Within r²SCAN, pristine Ti-terminated (100) surface of FeB-type TiSi (terminated with the top layer 0.86 Å above the next ((Si)) layer, (1×1) surface cell) (remark: not checked against measurements) is found to have a fraction of electrons reflected into another band of 0.23.
Within r²SCAN, Si-terminated fluorite CoSi2(100) with a flat, clean surface ((1×1) surface cell) (remark: not checked against measurements; the bare face reconstructs in a wider cell) is found to have a fraction of electrons reflected into another band of 0.09.
fcc Cu(110) with an ordered adlayer of one O atom per primitive surface cell (primitive surface cell) was studied in r²SCAN (remark: not checked against measurements; the layer's order was imposed; the layer has no moiré or disorder to scatter from), where its fraction of electrons reflected into another band equals 0.00.